Computed values

[DFT (PBE)] kyanite (Al₂SiO₅), +3% [001] uniaxial strain, lateral dimensions fixed (remark: doubtful): harmonic average of the effective mass of holes over crystal directions = 2.658 m0, strain energy = 8.019 meV/atom
[DFT-LDA] Pb2OF2 (space group C2/m), on the lattice of Sn2OF2: harmonic average of the effective mass of holes over crystal directions = 0.790 m0
[DFT (PBE)] hexagonal ZnSe, (0001)-plane biaxial strain: -3%: harmonic average of the effective mass of holes over crystal directions = 0.260 m0, strain energy = 17.83 meV/atom, average in-plane stress (tensile positive) = -4.021 GPa [experiment: unstrained ZnSe (zincblende, F-43m): hole mass 0.6 m_e]
[PBEsol+U] Mg₄ZnO₅ (space group I4/m, no. 87) (remark: doubtful): harmonic average of the effective mass of holes over crystal directions = 2.831 m0
[DFT (PBE)] BaPbZr₂O₆ (space group I-42m, no. 121) (remark: doubtful): harmonic average of the effective mass of holes over crystal directions = 1.323 m0
[PBE+D3(BJ)] InGaSe₂ (space group R3m, no. 160): harmonic average of the effective mass of holes over crystal directions = 0.129 m0
[DFT (PBE)] MnS (space group Cmc2₁, no. 36) (remark: doubtful): harmonic average of the effective mass of holes over crystal directions = 1.153 m0
[r2SCAN meta-GGA] ZrSiC2 (space group P63mc), -0.75% uniaxial strain along [0001]: harmonic average of the effective mass of holes over crystal directions = 0.741 m0, strain energy = 0.749 meV/atom, σ (uniaxial, tension positive) = -2.394 GPa
[DFT (PBEsol)] CaCdF₄ (space group Cmmm, no. 65) (remark: doubtful): harmonic average of the effective mass of holes over crystal directions = 2.336 m0
[DFT (PBE)] Ba₂SrTi₃O₉ (space group Pmm2, no. 25) (remark: doubtful): harmonic average of the effective mass of holes over crystal directions = 1.317 m0
[DFT (PBEsol)] hexagonal CdS: harmonic average of the effective mass of holes over crystal directions = 0.325 m0 [experiment: hole mass 0.8 m_e (300 K)]
[r2SCAN meta-GGA] K₂PdC₂ (space group P-3m1, no. 164), (10-10)-plane biaxial strain: -2.25% (remark: doubtful): harmonic average of the effective mass of holes over crystal directions = 0.671 m0
[DFT-LDA] SnGeO₂ (space group Cm, no. 8): harmonic average of the effective mass of holes over crystal directions = 1.075 m0
[DFT (PBEsol)] SrZnSeTe (space group R3m, no. 160): harmonic average of the effective mass of holes over crystal directions = 0.447 m0
[DFT (PBEsol)] InScN₂ (space group I-42d, no. 122): harmonic average of the effective mass of holes over crystal directions = 1.624 m0, relative energy vs. the P3m1 polymorph = 26.16 meV/atom
[DFT (PBEsol)] CaZnC2O6 (space group R-3): harmonic average of the effective mass of holes over crystal directions = 2.176 m0